DFT results

InGaZnO4, primary O recoil, layered, Ga/Zn-ordered, axes b < a < c, PKA bonded to 2 Ga and 2 Zn, 182-atom supercell, 0 K, recoil along [-0.03 -1 -0.16], 44° from the closest bond direction, impact parameter 0.7 Å to the Ga atom 3.9 Å ahead, single trajectory, recoil energy 17.2 eV / r2SCAN molecular dynamics / number of Ga lattice sites left unoccupied: 0.00 / number of In lattice sites left unoccupied: 0.00 / number of O lattice sites left unoccupied: 1 / number of Zn lattice sites left unoccupied: 0.00 / final N_int + N_off-site + N_antisite: 2 / number of same-species replacements: 0.00
GaSb in F-43m, primary Ga recoil, one simulation of a primary knock-on atom with 4 bonds to antimony, 0 K cell of 144 atoms, launched with 14.3 eV roughly 3° off [100] and 53° from head-on toward a bonded neighbor, launch line passing 2.0 Å from the antimony atom 4.7 Å ahead / r2SCAN molecular dynamics / number of Ga lattice sites left unoccupied: 1 / number of Sb lattice sites left unoccupied: 0.00 / final N_int + N_off-site + N_antisite: 1 / number of same-species replacements: 1 / final distance of the primary recoil atom from its original lattice site: 6.0 Å